Calculated properties

At the B2GP-PLYP-D3(BJ)//ωB97X-D3(BJ) level, F⁻ production by DEA to gas-phase PF2Cl with PFCl as the neutral fragment (remark: not checked against measurements) shows a thermochemical threshold energy at 0 K of 1.86 eV.